First-principles data

crystal  symmetry  case  theory  remark  result
a-InGaZnO (In:Ga:Zn = 1:1:2)  -  O atom (bonded to 2 In, 1 Ga and 1 Zn at 1.87 to 2.31 Å), undefected host, quenched structure no. 6  r²SCAN with semicore states  such values missed their lab check; a learned potential made the glass  quadrupole coupling C_Q of ¹⁷O 3.31 MHz
freestanding (100)-oriented nonpolar Pbcn Hf0.5Zr0.5O2 thin film with a thickness of 6 cation layers  -  indexed on a 4.9 × 5.7 × 5.2 Å cell, Hf and Zr in alternate planes, in-plane lattice relaxed, with areas as cut, bare  r²SCAN on r²SCAN+rVV10 geometries  not checked against measurements  surface energy (mean of both faces) 1.94 J/m²; energy relative to the bulk monoclinic (P21/c) phase 706.6 meV per cation; energy of the crystal that it was cut from relative to the bulk monoclinic (P21/c) phase 107.4 meV per cation; magnitude of the difference between its faces' vacuum levels 0.00 eV
gas-phase negative-ion formation process VO + e⁻ → O + V⁻  -  -  PBE0-D3(BJ)//ωB97X-D3(BJ)  not checked against measurements  thermochemical threshold energy at 0 K 5.80 eV
tetragonal Ta4N5  I4/m  -  r²SCAN+rVV10//rev-vdW-DF2  not checked against measurements  harmonic free energy of formation at 200 °C (from solid Ta and N2 gas at 1 bar) -1.078 eV/atom; harmonic free energy of formation at 300 °C (from solid Ta and N2 gas at 1 bar) -1.026 eV/atom; harmonic free energy of formation at 400 °C (from solid Ta and N2 gas at 1 bar) -0.975 eV/atom
baddeleyite-type HfO2  -  Mn substitutional on Hf  DFT-r2SCAN  -  distance from the Mn atom to its nearest neighbour, O (charge +1) 1.86 Å; displacement of the Mn atom from the lattice site (charge +1) 0.31 Å
Mg/Ti co-substituted wurtzite AlN with cation-site fractions of 16.7% Mg and 16.7% Ti  -  (0001) film, ε_xx = ε_yy = 0%, single SQS cell (Al32Mg8Ti8N48)  r²SCAN+rVV10  not checked against measurements  static permittivity perpendicular to c (at fixed strain) 9.32; static permittivity along c (at fixed strain) 11.67
amorphous InGaZnO4 with 6.9 OH per nm²  -  surface Zn atom (bonded to 4 O, and to O of the adsorbate; 2.4 Å below the adsorbate-free surface's top heavy atom) beside the adsorbed product of the step O-AlCl2* + H2O → O-AlCl(OH)* + HCl (earlier: AlCl3 monomer binds at O-H and loses Cl as HCl), coverage 0.86 per nm²  PBEsol ΔSCF on r²SCAN+rVV10 geometries  its lab check passed, but had no case like this; one small patch, and a learned potential made the glass; the surface is metastable, as it has a lower form; the product may have lower forms  core-level Zn 2p3/2 binding-energy shift (relative to the substrate's own line) -0.12 eV
CH3N(CH)CH2CN(CH3)CH3 adsorbed on Ni(111)  -  -  rev-vdW-DF2  -  net Bader charge on the adsorbate -0.53 e; work function change on adsorption (one adsorbate per 0.85 nm²) -1.80 eV; highest harmonic wavenumber of the adsorbate 3014 cm-1